DFT results

cubic Y<sub>2</sub>O<sub>3</sub> (No. 206), F-F pair (FO–FO), charge -1, spin 1/2, about C1 symmetry, nucleus: Y with 6 O at 2.25 to 2.37 Å, 3.65 Å from the atom with the most spin by DD-PBE0 on HSE06 geometries => net unpaired spin inside the atomic Voronoi polyhedron 0.132 electrons